Relaxed structures from a DFT study of a Si dangling bond (backed by three O) near the interface of SiO2 on Si(110)

They can include metastable forms and reference structures, such as a clean host or a free molecule. Learned potentials proposed many of the starting structures, and made any amorphous part.

A reaction's end (H8NO73Si152, net moment 1 μB), relaxed in r2SCAN:
234
Lattice="10.8886 0 0 0 11.5491 0 -0.1241 0.8352 31.0585" pbc="T T T"
Si 1.504 0.292 0.631
Si 1.505 4.066 0.557
Si 7.941 6.057 0.648
Si 7.919 2.134 0.655
Si 2.842 6.007 0.718
Si 1.427 7.87 0.664
Si 2.717 9.838 0.716
Si 6.617 0.185 0.844
Si 2.898 2.178 0.786
Si 8.054 9.899 0.828
Si 6.658 4.105 0.858
Si 6.666 8.01 0.859
Si 0.008 4.084 2.444
Si -0.001 0.264 2.495
Si 9.491 2.167 2.45
Si 9.502 6.012 2.452
Si 10.87 7.926 2.543
Si 9.528 9.875 2.633
Si 4.051 6.013 2.723
Si 3.979 9.855 2.704
Si 5.334 0.218 2.772
Si 4.046 2.179 2.798
Si 5.385 4.093 2.792
Si 5.367 7.965 2.78
Si 1.282 0.255 4.507
Si 8.168 2.167 4.461
Si 1.275 4.1 4.478
Si 8.174 6.017 4.462
Si 1.283 7.937 4.527
Si 6.807 0.243 4.583
Si 2.622 2.178 4.622
Si 6.826 4.097 4.602
Si 2.636 6.017 4.578
Si 6.816 7.945 4.602
Si 2.619 9.868 4.589
Si 8.168 9.871 4.567
Si 9.491 2.179 6.423
Si 10.84 4.106 6.429
Si 9.489 6.033 6.427
Si 5.415 0.259 6.485
Si 10.846 0.255 6.458
Si 4.051 2.19 6.493
Si 5.424 4.108 6.495
Si 4.051 6.031 6.469
Si 10.846 7.948 6.472
Si 5.416 7.954 6.497
Si 4.048 9.884 6.473
Si 9.5 9.88 6.496
Si 1.335 4.12 8.349
Si 1.343 0.269 8.373
Si 6.771 0.269 8.402
Si 2.695 2.195 8.407
Si 8.129 2.191 8.356
Si 6.776 4.119 8.408
Si 2.699 6.039 8.392
Si 8.126 6.044 8.359
Si 1.345 7.967 8.384
Si 6.77 7.971 8.419
Si 2.701 9.89 8.408
Si 8.128 9.891 8.406
Si 4.059 2.204 10.323
Si 9.509 2.201 10.268
Si -0.028 4.13 10.273
Si 5.418 4.126 10.328
Si 4.064 6.055 10.311
Si 9.506 6.06 10.27
Si -0.014 7.977 10.313
Si 5.421 7.978 10.349
Si 4.062 9.901 10.335
Si 9.516 9.901 10.305
Si -0.019 11.825 10.3
Si 5.417 11.825 10.325
Si 2.686 2.212 12.231
Si 8.149 2.207 12.193
Si 1.337 4.147 12.196
Si 6.796 4.14 12.231
Si 2.704 6.065 12.227
Si 8.151 6.067 12.199
Si 1.343 7.991 12.247
Si 8.165 9.908 12.229
Si 1.339 11.832 12.231
Si 6.797 11.826 12.227
Si 6.794 8 12.267
Si 2.703 9.911 12.266
Si 4.083 2.206 14.122
Si 9.532 2.213 14.093
Si -0.017 4.145 14.118
Si 5.423 4.135 14.147
Si 4.097 6.091 14.126
Si 9.512 6.082 14.113
Si 5.43 11.843 14.145
Si -0.012 7.997 14.183
Si 5.427 8.018 14.202
Si 4.051 9.928 14.215
Si 9.511 9.914 14.162
Si -0.011 11.837 14.163
Si 1.473 4.131 15.944
Si 8.219 2.221 16.025
Si 2.732 6.089 16.023
Si 8.086 6.079 15.982
Si 8.09 9.931 16.045
Si 2.783 2.188 16.065
Si 6.8 4.121 16.051
Si 1.32 7.993 16.143
Si 1.335 11.872 16.106
Si 6.79 11.877 16.06
Si 6.718 8.015 16.183
Si 2.684 9.924 16.17
Si 0.18 4.211 17.835
Si 9.514 5.962 17.798
Si 9.643 2.349 17.919
Si 9.43 9.979 17.942
Si 4.13 2.211 18.01
Si 5.471 4.135 18.004
Si 4.042 6.005 17.961
Si 10.7 7.984 17.99
Si -0.041 11.842 18.04
Si 5.458 11.818 18.003
Si 5.292 7.964 18.141
Si 3.991 9.995 18.16
O 8.611 2.781 19.148
O 8.618 5.542 19.138
H 3.23 2.224 19.206
O 0.998 4.356 19.285
O 3.114 5.957 19.329
O 8.532 10.081 19.343
O 6.384 4.161 19.397
O 0.851 11.631 19.424
O 6.424 11.723 19.35
O 6.1 7.696 19.589
O 3.121 10.287 19.56
Si 7.971 4.165 19.695
Si 1.902 5.349 20.19
Si 7.437 10.844 20.234
Si 0.28 7.932 20.272
Si 1.755 10.665 20.355
O 1.042 6.581 20.79
O 1.034 9.282 20.79
H 9.842 7.939 20.926
Si 6.11 8.204 21.106
O 6.677 9.721 21.133
O 8.29 4.148 21.266
O 8.119 11.874 21.294
O 2.482 4.512 21.446
O 4.629 8.248 21.787
O 1.937 11.448 21.764
O 6.966 7.225 22.106
O 4.951 4.001 22.336
O 3.119 2.095 22.365
Si 3.353 3.692 22.487
Si 8.744 4.625 22.712
Si 7.728 0.854 22.754
O 6.623 2.027 22.778
O 9.193 6.186 22.814
Si 2.1 0.981 22.941
O 9.984 3.743 23.239
Si 6.096 3.445 23.339
Si 8.093 7.286 23.277
O 0.73 1.697 23.447
Si 4.435 8.346 23.386
O 8.406 8.891 23.451
O 9.045 1.295 23.556
O 7.381 4.391 23.594
O 7.022 11.224 23.605
O 3.188 9.278 23.772
Si 10.229 2.315 23.957
O 2.938 4.044 24.029
O 4.126 6.866 23.989
H 0.403 9.594 23.977
O 5.791 8.975 24.055
Si 7.211 9.736 24.169
O 2.708 11.777 24.255
O 5.356 3.251 24.793
O 7.792 6.869 24.835
O 0.807 9.952 24.771
Si 2.395 10.268 24.777
H 6.203 0.919 25.307
Si 3.899 3.784 25.31
Si 3.571 6.665 25.503
O 10.11 2.545 25.569
O 1.968 6.897 25.584
O 7.58 9.975 25.744
O 10.245 7.135 25.907
O 9.008 4.876 26.128
O 4.003 5.209 26.069
Si 8.767 6.48 26.078
N 6.356 0.87 26.316
O 3.316 2.635 26.275
O 2.903 10.071 26.31
O 4.298 7.809 26.369
H 7.083 1.566 26.573
Si 9.463 3.454 26.741
Si 0.778 7.03 26.674
H 5.493 1.201 26.758
Si 6.744 10.722 26.881
Si 3.994 9.197 27.123
O 5.314 10.12 27.104
O 8.122 2.768 27.406
O 8.08 7.05 27.421
O 1.382 1.298 27.55
O 1.021 8.308 27.62
Si 2.654 2.274 27.704
O 0.853 5.764 27.657
O 10.464 3.592 27.998
O 7.521 10.926 28.243
O 2.181 3.638 28.428
O 9.886 12.029 28.362
O 9.699 9.423 28.485
O 3.774 1.471 28.567
Si 0.798 4.47 28.599
O 7.368 4.933 28.663
O 3.759 8.803 28.667
Si 0.573 12.112 28.746
O 5.935 2.789 28.818
Si 7.45 3.347 28.8
Si 7.377 6.536 28.784
O 5.856 7.1 28.845
Si 0.383 9.16 28.824
O 1.134 10.598 28.876
Si 8.98 10.803 28.923
Si 4.796 2.038 29.702
Si 4.718 7.929 29.665
O 8.3 2.901 30.1
O 0.575 4.843 30.146
O 8.257 6.962 30.078
O 0.721 1.321 30.16
O 0.505 8.476 30.272
O 5.521 0.869 30.536
O 3.758 6.918 30.472
O 8.86 10.863 30.512
O 5.5 8.961 30.623
H 3.528 10.685 30.624
O 3.967 3.014 30.671
H 5.598 4.977 30.762

A reaction's end (H8NO73Si152, net moment 1 μB), relaxed in r2SCAN:
234
Lattice="10.8886 0 0 0 11.5491 0 -0.1241 0.8352 31.0585" pbc="T T T"
Si 1.535 0.342 0.629
Si 1.532 4.113 0.554
Si 7.98 6.111 0.643
Si 7.955 2.187 0.654
Si 2.874 6.055 0.72
Si 1.463 7.921 0.668
Si 2.753 9.892 0.715
Si 2.929 2.23 0.784
Si 8.085 9.952 0.83
Si 6.653 0.241 0.851
Si 6.698 4.161 0.859
Si 6.701 8.062 0.858
Si 0.042 4.141 2.442
Si 0.035 0.322 2.494
Si 9.526 2.223 2.453
Si 9.539 6.071 2.451
Si 0.018 7.984 2.545
Si 9.563 9.933 2.634
Si 4.087 6.069 2.724
Si 4.016 9.912 2.704
Si 5.369 0.277 2.774
Si 4.081 2.237 2.797
Si 5.423 4.151 2.791
Si 5.402 8.021 2.778
Si 1.314 0.306 4.509
Si 8.198 2.216 4.459
Si 1.305 4.151 4.48
Si 8.204 6.067 4.458
Si 1.314 7.989 4.532
Si 6.835 0.293 4.589
Si 2.653 2.229 4.617
Si 6.857 4.146 4.608
Si 2.666 6.067 4.575
Si 6.845 7.993 4.605
Si 2.651 9.92 4.585
Si 8.195 9.921 4.564
Si 9.51 2.213 6.425
Si 10.858 4.14 6.425
Si 9.508 6.067 6.429
Si -0.024 0.288 6.454
Si 5.429 0.285 6.485
Si 4.065 2.217 6.498
Si 5.439 4.133 6.491
Si 4.066 6.055 6.474
Si -0.024 7.984 6.469
Si 5.431 7.979 6.492
Si 4.063 9.91 6.479
Si 9.516 9.914 6.497
Si 1.347 0.277 8.38
Si 6.776 0.278 8.409
Si 2.7 2.201 8.405
Si 8.135 2.2 8.35
Si 1.34 4.128 8.356
Si 6.781 4.128 8.412
Si 2.703 6.046 8.388
Si 8.131 6.054 8.352
Si 1.349 7.975 8.389
Si 6.774 7.978 8.421
Si 2.705 9.899 8.403
Si 8.131 9.899 8.398
Si 4.049 2.193 10.329
Si 9.497 2.19 10.273
Si -0.04 4.119 10.27
Si 5.408 4.115 10.324
Si 4.054 6.044 10.316
Si 9.495 6.049 10.273
Si -0.027 7.965 10.308
Si 5.409 7.968 10.343
Si 4.05 9.892 10.341
Si 9.502 9.888 10.309
Si -0.033 11.812 10.294
Si 5.406 11.815 10.32
Si 2.664 2.181 12.227
Si 8.127 2.177 12.19
Si 1.316 4.117 12.2
Si 6.775 4.11 12.237
Si 2.681 6.035 12.223
Si 8.129 6.037 12.194
Si 8.14 9.878 12.227
Si 1.316 11.801 12.232
Si 6.775 11.797 12.23
Si 1.32 7.961 12.252
Si 6.77 7.968 12.271
Si 2.681 9.881 12.264
Si 4.05 2.158 14.124
Si 9.5 2.169 14.096
Si -0.049 4.1 14.117
Si 5.39 4.087 14.145
Si 4.062 6.042 14.129
Si 9.479 6.036 14.114
Si 5.398 11.796 14.141
Si -0.044 7.952 14.181
Si 5.392 7.969 14.2
Si 4.017 9.881 14.218
Si 9.478 9.869 14.164
Si -0.044 11.791 14.16
Si 1.435 4.079 15.949
Si 8.181 2.172 16.025
Si 2.695 6.037 16.026
Si 8.047 6.027 15.978
Si 8.053 9.879 16.043
Si 2.745 2.137 16.063
Si 6.759 4.069 16.055
Si 1.284 7.942 16.145
Si 1.298 11.822 16.106
Si 6.755 11.827 16.059
Si 6.68 7.964 16.183
Si 2.647 9.874 16.169
Si 0.143 4.168 17.841
Si 9.478 5.919 17.795
Si 9.605 2.305 17.921
Si 9.395 9.937 17.94
Si 4.09 2.161 18.01
Si 5.432 4.086 18.01
Si 4.008 5.963 17.965
Si 10.664 7.941 17.992
Si 5.423 11.775 17.998
Si 10.813 11.799 18.037
Si 5.259 7.922 18.143
Si 3.956 9.952 18.16
O 8.571 5.502 19.127
H 3.19 2.167 19.206
O 8.576 2.738 19.152
O 0.961 4.318 19.292
O 3.072 5.926 19.328
O 8.504 10.051 19.343
O 6.394 11.691 19.344
O 6.347 4.111 19.403
O 0.816 11.588 19.421
O 6.077 7.673 19.59
O 3.089 10.248 19.56
Si 7.936 4.124 19.694
Si 1.864 5.316 20.192
Si 7.414 10.825 20.231
Si 0.248 7.902 20.275
Si 1.726 10.633 20.356
O 1.001 6.547 20.792
O 1.007 9.25 20.797
H 9.809 7.918 20.924
Si 6.092 8.188 21.105
O 6.658 9.705 21.136
O 8.272 4.124 21.262
O 8.099 11.864 21.281
O 2.455 4.489 21.449
O 4.612 8.236 21.788
O 1.915 11.431 21.757
O 6.95 7.213 22.107
O 4.936 3.994 22.328
O 3.11 2.079 22.36
Si 3.34 3.677 22.486
Si 7.719 0.854 22.741
Si 8.734 4.62 22.7
O 6.616 2.028 22.768
O 9.183 6.182 22.795
Si 2.086 0.968 22.932
O 9.976 3.743 23.228
Si 6.089 3.446 23.329
Si 8.089 7.284 23.266
O 0.719 1.693 23.435
Si 4.432 8.344 23.387
O 8.4 8.891 23.43
O 9.037 1.297 23.543
O 7.372 4.395 23.586
O 7.015 11.226 23.595
O 3.184 9.274 23.774
Si 10.221 2.316 23.948
O 2.934 4.032 24.03
O 4.135 6.866 23.998
H 0.399 9.562 24.004
O 5.789 8.977 24.05
Si 7.21 9.737 24.156
O 2.694 11.771 24.247
O 5.357 3.256 24.786
O 7.807 6.876 24.829
O 0.806 9.941 24.787
Si 2.392 10.264 24.779
H 6.244 0.939 25.296
Si 3.902 3.788 25.307
Si 3.582 6.674 25.513
O 10.108 2.552 25.559
O 1.981 6.919 25.591
O 7.595 9.979 25.727
O 10.262 7.165 25.901
O 9.038 4.899 26.124
O 4.003 5.212 26.069
Si 8.788 6.502 26.072
N 6.39 0.887 26.305
O 3.335 2.64 26.281
O 2.913 10.077 26.308
O 4.313 7.815 26.381
H 7.116 1.58 26.571
H 5.525 1.22 26.741
Si 9.482 3.473 26.736
Si 0.79 7.059 26.677
Si 6.767 10.735 26.866
Si 4.014 9.214 27.119
O 5.331 10.142 27.08
O 8.139 2.799 27.405
O 8.103 7.08 27.412
O 1.402 1.323 27.557
O 1.037 8.332 27.629
Si 2.673 2.298 27.713
O 0.857 5.79 27.657
O 10.488 3.608 27.99
O 7.542 10.937 28.23
O 2.201 3.669 28.425
O 9.904 12.056 28.356
O 9.72 9.449 28.493
O 3.791 1.504 28.587
Si 0.814 4.495 28.598
O 7.391 4.972 28.661
O 3.788 8.843 28.669
O 5.955 2.829 28.814
Si 7.47 3.386 28.798
Si 7.405 6.575 28.781
O 5.888 7.146 28.847
Si 0.404 9.19 28.831
Si 0.589 12.142 28.751
O 1.152 10.628 28.881
Si 8.998 10.831 28.918
Si 4.821 2.084 29.707
Si 4.752 7.975 29.668
O 8.325 2.946 30.096
O 0.596 4.875 30.145
O 8.291 7.005 30.072
O 0.737 1.356 30.163
O 0.531 8.515 30.284
O 5.553 0.923 30.547
O 3.794 6.963 30.477
O 8.878 10.909 30.506
O 5.533 9.011 30.623
H 3.562 10.741 30.621
O 4 3.073 30.67
H 5.637 5.034 30.763

A reaction's end (H8NO73Si152, net moment 1 μB), relaxed in r2SCAN under constraints:
234
Lattice="10.8886 0 0 0 11.5491 0 -0.1241 0.8352 31.0585" pbc="T T T"
Si 1.515 4.109 0.545
Si 1.527 0.334 0.629
Si 7.968 6.119 0.641
Si 1.451 7.911 0.649
Si 7.942 2.177 0.665
Si 2.864 6.047 0.708
Si 2.739 9.882 0.705
Si 6.632 0.233 0.843
Si 2.916 2.227 0.784
Si 8.07 9.948 0.799
Si 6.693 4.159 0.854
Si 6.68 8.059 0.856
Si 0.028 4.131 2.442
Si 0.022 0.309 2.497
Si 9.514 2.211 2.458
Si 9.526 6.061 2.45
Si 0.005 7.976 2.534
Si 9.545 9.921 2.615
Si 4.072 6.058 2.718
Si 3.996 9.9 2.699
Si 5.349 0.265 2.77
Si 4.064 2.229 2.8
Si 5.412 4.142 2.785
Si 5.384 8.012 2.779
Si 1.299 0.295 4.51
Si 8.187 2.207 4.462
Si 1.29 4.141 4.477
Si 8.194 6.059 4.458
Si 1.3 7.979 4.524
Si 6.821 0.282 4.58
Si 2.64 2.221 4.622
Si 6.843 4.137 4.601
Si 2.655 6.059 4.569
Si 6.833 7.985 4.599
Si 2.639 9.91 4.583
Si 8.187 9.912 4.554
Si 9.502 2.207 6.425
Si 10.85 4.138 6.426
Si 9.499 6.063 6.428
Si 5.426 0.286 6.48
Si 10.858 0.286 6.456
Si 4.06 2.215 6.495
Si 5.435 4.135 6.489
Si 4.06 6.055 6.465
Si 5.428 7.981 6.491
Si 10.857 7.981 6.466
Si 4.058 9.908 6.472
Si 9.509 9.909 6.489
Si 1.346 0.282 8.377
Si 6.773 0.282 8.403
Si 2.702 2.211 8.408
Si 8.135 2.207 8.355
Si 1.338 4.133 8.353
Si 6.778 4.133 8.41
Si 2.705 6.055 8.387
Si 8.133 6.061 8.358
Si 1.346 7.98 8.385
Si 6.771 7.983 8.42
Si 2.707 9.905 8.404
Si 8.133 9.906 8.398
Si -0.023 0.278 10.299
Si 5.414 0.279 10.324
Si 4.054 2.206 10.33
Si 9.503 2.203 10.273
Si -0.03 4.134 10.275
Si 5.416 4.131 10.329
Si 4.058 6.057 10.314
Si 9.501 6.061 10.277
Si -0.018 7.98 10.312
Si 5.418 7.982 10.348
Si 4.056 9.903 10.341
Si 9.509 9.901 10.307
Si 2.676 2.203 12.235
Si 8.14 2.199 12.196
Si 1.326 4.136 12.203
Si 6.787 4.13 12.239
Si 2.694 6.058 12.226
Si 8.144 6.06 12.205
Si 8.156 9.901 12.231
Si 1.327 11.82 12.236
Si 6.786 11.815 12.232
Si 1.332 7.981 12.254
Si 6.784 7.989 12.273
Si 2.695 9.904 12.271
Si 4.067 2.185 14.128
Si 9.515 2.193 14.098
Si -0.032 4.125 14.123
Si 4.081 6.071 14.128
Si 9.496 6.063 14.125
Si 5.415 11.823 14.146
Si 5.408 4.115 14.151
Si -0.024 7.979 14.191
Si 5.413 7.998 14.205
Si 4.034 9.906 14.222
Si 9.496 9.894 14.167
Si -0.025 11.818 14.166
Si 8.199 2.198 16.025
Si 1.455 4.106 15.95
Si 2.713 6.065 16.021
Si 8.064 6.054 15.99
Si 8.073 9.907 16.048
Si 2.768 2.166 16.07
Si 6.776 4.096 16.06
Si 1.323 11.849 16.107
Si 6.773 11.853 16.06
Si 1.301 7.968 16.154
Si 6.699 7.992 16.188
Si 2.669 9.899 16.18
Si 0.162 4.188 17.843
Si 9.493 5.937 17.808
Si 9.624 2.324 17.922
Si 9.418 9.957 17.944
Si 4.113 2.183 18.018
Si 5.447 4.113 18.016
Si 4.022 5.989 17.959
Si 10.68 7.957 18
Si -0.054 11.819 18.038
Si 5.448 11.796 18.008
Si 5.28 7.94 18.154
Si 3.98 9.973 18.174
O 8.578 2.758 19.126
O 8.594 5.513 19.135
H 3.205 2.19 19.205
O 0.987 4.331 19.28
O 3.067 5.965 19.299
O 8.536 10.08 19.339
O 6.431 11.708 19.329
O 6.364 4.14 19.397
O 0.843 11.6 19.407
O 6.096 7.658 19.579
O 3.109 10.274 19.56
Si 7.951 4.137 19.709
Si 1.89 5.327 20.191
Si 7.438 10.839 20.243
Si 0.263 7.907 20.288
Si 1.743 10.649 20.365
O 1.015 6.549 20.789
O 1.029 9.257 20.775
H 9.821 7.924 20.925
Si 6.118 8.173 21.106
O 6.67 9.695 21.088
O 8.288 4.106 21.265
O 8.111 11.882 21.281
O 2.509 4.492 21.413
O 4.637 8.215 21.776
O 1.909 11.441 21.757
O 6.993 7.189 22.071
O 3.093 2.08 22.341
O 4.962 3.945 22.314
Si 3.362 3.669 22.479
Si 8.733 4.583 22.722
Si 7.728 0.806 22.78
O 6.625 1.981 22.808
O 9.196 6.14 22.793
Si 2.085 0.971 22.948
O 9.967 3.699 23.24
Si 8.109 7.251 23.264
Si 6.086 3.399 23.358
Si 4.46 8.329 23.385
O 8.444 8.842 23.421
O 0.721 1.685 23.452
O 7.039 11.121 23.529
O 9.06 1.241 23.557
O 7.366 4.362 23.589
O 3.24 9.3 23.757
Si 10.214 2.279 23.98
O 2.935 4.054 24
O 4.106 6.857 23.975
O 5.844 8.894 24.028
H 0.417 9.609 24.031
Si 7.256 9.68 24.188
O 2.695 11.767 24.243
O 5.324 3.252 24.792
O 7.811 6.836 24.821
O 0.864 9.901 24.828
Si 2.444 10.259 24.795
H 6.166 0.973 25.249
Si 3.876 3.795 25.302
Si 3.576 6.672 25.502
O 10.106 2.535 25.583
O 1.975 6.917 25.588
O 7.628 9.892 25.739
O 10.26 7.155 25.907
O 9.042 4.886 26.125
O 4.003 5.217 26.058
Si 8.789 6.486 26.071
N 6.481 0.809 26.186
H 4.494 12.197 26.218
O 3.195 2.724 26.272
O 2.97 10.05 26.313
O 4.326 7.784 26.374
H 6.836 1.643 26.626
Si 0.792 7.067 26.678
Si 9.473 3.46 26.753
Si 6.788 10.821 26.79
Si 4.092 9.2 27.109
O 5.457 10.003 27.117
O 8.106 7.062 27.416
O 8.146 2.825 27.457
O 1.391 1.331 27.586
O 1.029 8.345 27.626
Si 2.657 2.317 27.725
O 0.87 5.812 27.681
O 10.496 3.618 27.995
O 7.537 10.962 28.209
O 9.904 12.066 28.374
O 2.189 3.671 28.495
O 9.715 9.457 28.495
O 3.759 1.55 28.629
Si 0.809 4.507 28.604
O 3.786 8.813 28.658
Si 7.488 3.392 28.832
O 7.45 4.985 28.761
Si 7.424 6.586 28.794
Si 0.394 9.199 28.823
Si 0.58 12.142 28.764
O 5.958 2.897 28.895
O 5.897 7.121 28.882
O 1.149 10.632 28.921
Si 8.969 10.841 28.886
Si 4.817 2.104 29.71
Si 4.744 7.963 29.655
O 8.34 2.923 30.137
O 8.298 7.055 30.091
O 0.713 1.353 30.19
O 0.564 4.891 30.159
O 0.521 8.505 30.279
O 3.788 6.949 30.483
O 8.862 10.899 30.494
O 5.531 0.926 30.557
O 5.499 8.994 30.644
H 3.562 10.731 30.626
O 4.017 3.075 30.727
H 5.614 5.033 30.779

A reaction's end (H8NO73Si152, net moment 1 μB), relaxed in HSE06:
234
Lattice="10.8886 0 0 0 11.5491 0 -0.1241 0.8352 31.0585" pbc="T T T"
Si 1.506 4.062 0.572
Si 1.508 0.286 0.664
Si 7.921 2.138 0.682
Si 2.844 6.007 0.732
Si 7.939 6.058 0.667
Si 1.431 7.869 0.691
Si 2.898 2.176 0.811
Si 2.721 9.835 0.754
Si 8.042 9.9 0.846
Si 6.612 0.191 0.864
Si 6.659 4.106 0.885
Si 6.66 8.007 0.882
Si -0.004 0.263 2.518
Si 9.492 2.167 2.473
Si 0.007 4.085 2.457
Si 9.501 6.01 2.468
Si 10.866 7.925 2.561
Si 9.526 9.875 2.644
Si 4.052 6.009 2.737
Si 3.982 9.853 2.735
Si 5.333 0.217 2.793
Si 4.05 2.179 2.818
Si 5.387 4.093 2.815
Si 5.363 7.961 2.802
Si 1.282 0.253 4.522
Si 8.169 2.167 4.477
Si 1.274 4.099 4.487
Si 8.174 6.016 4.474
Si 1.283 7.936 4.54
Si 6.811 0.242 4.597
Si 2.619 2.178 4.634
Si 6.829 4.096 4.62
Si 2.634 6.016 4.587
Si 6.818 7.942 4.616
Si 2.617 9.867 4.609
Si 8.168 9.87 4.578
Si 9.493 2.178 6.432
Si 10.839 4.105 6.435
Si 9.49 6.032 6.434
Si 5.414 0.258 6.492
Si 10.845 0.254 6.467
Si 4.051 2.189 6.499
Si 5.422 4.107 6.504
Si 4.052 6.03 6.474
Si 10.846 7.947 6.48
Si 5.416 7.952 6.506
Si 4.05 9.883 6.484
Si 9.501 9.878 6.502
Si 1.338 4.12 8.35
Si 1.346 0.268 8.376
Si 6.773 0.269 8.404
Si 2.695 2.194 8.409
Si 8.128 2.191 8.358
Si 6.777 4.119 8.411
Si 2.699 6.039 8.393
Si 8.125 6.044 8.36
Si 1.347 7.966 8.385
Si 6.771 7.97 8.422
Si 2.702 9.89 8.413
Si 8.127 9.89 8.407
Si -0.019 0.276 10.296
Si 5.418 0.277 10.322
Si 4.061 2.204 10.319
Si 9.511 2.202 10.264
Si -0.027 4.131 10.269
Si 5.418 4.127 10.325
Si 4.066 6.056 10.308
Si 9.509 6.061 10.265
Si -0.014 7.977 10.308
Si 5.422 7.978 10.348
Si 4.065 9.902 10.335
Si 9.518 9.901 10.301
Si 2.685 2.213 12.22
Si 8.149 2.208 12.184
Si 1.34 4.149 12.187
Si 6.8 4.142 12.221
Si 2.704 6.066 12.219
Si 8.153 6.068 12.189
Si 1.347 7.993 12.237
Si 8.166 9.909 12.222
Si 1.342 11.831 12.221
Si 6.801 11.827 12.219
Si 6.798 8 12.261
Si 2.705 9.912 12.259
Si 4.085 2.206 14.103
Si 9.536 2.213 14.077
Si -0.016 4.146 14.105
Si 5.422 4.137 14.129
Si 4.099 6.094 14.113
Si 9.515 6.084 14.098
Si -0.011 11.837 14.148
Si 5.431 11.844 14.131
Si -0.009 7.998 14.169
Si 5.429 8.019 14.192
Si 4.053 9.928 14.203
Si 9.514 9.913 14.15
Si 1.481 4.131 15.923
Si 2.788 2.188 16.042
Si 8.221 2.222 16.004
Si 6.806 4.12 16.021
Si 2.733 6.091 16.009
Si 8.084 6.082 15.959
Si 8.088 9.93 16.028
Si 6.794 11.878 16.041
Si 1.319 7.993 16.127
Si 1.34 11.873 16.083
Si 6.716 8.015 16.173
Si 2.682 9.924 16.151
Si 0.185 4.215 17.81
Si 9.515 5.961 17.769
Si 9.651 2.353 17.892
Si 4.049 5.996 17.942
Si 9.429 9.987 17.923
Si 4.14 2.21 17.98
Si 5.483 4.13 17.97
Si 10.691 7.987 17.965
Si -0.036 11.847 18.012
Si 5.46 11.815 17.98
Si 5.284 7.964 18.132
Si 3.985 9.999 18.14
O 8.631 2.781 19.127
O 8.622 5.535 19.105
H 3.245 2.229 19.176
O 0.997 4.362 19.26
O 3.134 5.92 19.312
O 8.542 10.103 19.326
O 6.417 11.71 19.331
O 6.398 4.149 19.357
O 0.851 11.639 19.395
O 3.118 10.305 19.537
O 6.081 7.702 19.585
Si 7.98 4.161 19.666
Si 1.907 5.342 20.167
Si 0.288 7.933 20.242
Si 7.437 10.847 20.217
Si 1.749 10.675 20.328
O 1.065 6.591 20.75
O 1.037 9.287 20.747
H 9.86 7.93 20.911
Si 6.111 8.207 21.101
O 6.69 9.717 21.113
O 8.289 4.152 21.237
O 8.101 11.881 21.282
O 2.459 4.509 21.436
O 1.907 11.449 21.744
O 4.637 8.259 21.792
O 6.965 7.232 22.103
O 4.92 3.975 22.318
O 3.071 2.091 22.352
Si 3.323 3.682 22.477
Si 7.708 0.846 22.745
Si 8.718 4.62 22.69
O 6.605 2.018 22.773
O 9.175 6.176 22.803
Si 2.059 0.975 22.927
O 9.942 3.729 23.234
Si 6.069 3.435 23.32
Si 8.088 7.281 23.278
O 0.69 1.687 23.438
Si 4.441 8.352 23.388
O 8.407 8.883 23.449
O 9.016 1.284 23.562
O 7.345 4.395 23.554
O 7.005 11.211 23.585
O 3.209 9.3 23.77
Si 10.195 2.308 23.956
O 2.922 4.036 24.019
O 4.106 6.88 23.989
H 0.414 9.569 23.994
O 5.803 8.957 24.06
Si 7.214 9.731 24.16
O 2.669 11.777 24.24
O 5.336 3.245 24.775
O 7.806 6.865 24.838
O 0.822 9.917 24.787
Si 2.4 10.268 24.777
H 6.225 0.939 25.333
Si 3.884 3.781 25.297
Si 3.561 6.666 25.502
O 10.081 2.545 25.566
O 1.96 6.891 25.602
O 7.597 9.988 25.725
O 10.244 7.122 25.939
O 3.998 5.207 26.047
O 8.992 4.873 26.14
Si 8.763 6.476 26.092
N 6.374 0.871 26.339
O 3.3 2.643 26.272
O 2.929 10.078 26.303
O 4.29 7.801 26.374
H 7.096 1.563 26.614
Si 0.78 7.031 26.698
H 5.508 1.184 26.784
Si 9.457 3.456 26.75
Si 6.766 10.717 26.873
Si 4.012 9.197 27.119
O 5.34 10.107 27.084
O 8.13 2.772 27.439
O 8.069 7.044 27.432
O 1.396 1.296 27.587
O 1.024 8.311 27.637
Si 2.661 2.282 27.711
O 0.863 5.777 27.69
O 10.476 3.603 27.988
O 7.545 10.908 28.232
O 2.186 3.645 28.429
O 9.902 12.019 28.396
O 9.715 9.419 28.518
O 3.799 1.498 28.564
Si 0.805 4.472 28.609
O 7.379 4.938 28.689
O 3.789 8.817 28.666
Si 7.462 3.355 28.832
Si 7.377 6.538 28.802
Si 0.398 9.159 28.848
Si 0.588 12.104 28.777
O 5.948 2.805 28.858
O 5.856 7.094 28.865
O 1.149 10.593 28.899
Si 8.989 10.795 28.941
Si 4.8 2.053 29.721
Si 4.722 7.932 29.676
O 8.308 2.915 30.133
O 8.249 6.965 30.099
O 0.734 1.303 30.193
O 0.585 4.826 30.159
O 0.524 8.48 30.295
O 3.746 6.935 30.479
O 8.83 10.856 30.524
O 5.518 0.884 30.558
O 5.504 8.951 30.643
O 3.954 3.013 30.687
H 3.532 10.683 30.664
H 5.596 4.975 30.791
